{"compound": "bare (0001) face of ruthenium", "system": "reaction Hf(NMe2)4 → Hf(NMe2)3* + NMe2* (Hf(NMe2)4 = tetrakis(dimethylamido)hafnium), 1.01 nm² supercell", "method": "rev-vdW-DF2//r²SCAN+rVV10", "remark": "not checked against measurements", "ΔE_r for forming the adsorbed products from the non-interacting reactants [eV]": -3.24}
{"compound": "Cl-transfer step from adsorbed Al(CH₃)Cl to the Mo(111) surface, Al(CH₃)Cl* → Al(CH₃)* + Cl*", "method": "RPBE//rev-vdW-DF2", "remark": "this method puts whole depositions too far uphill", "reaction energy relative to isolated adsorbed species, without coadsorbate interactions [eV]": -0.13}